DFT results

Calculations on the 237Np Mössbauer spectrum of Ce2NpTaN6 in P21/c with DFT (r2SCAN) yield a neptunium isomer shift referenced to NpAl2 of -56 mm/s. With r2SCAN+U, we obtain for MgInMoF6 in P-31c an ab-plane effective electron mass of 0.89 mₑ and a me* along c of 1.3 mₑ.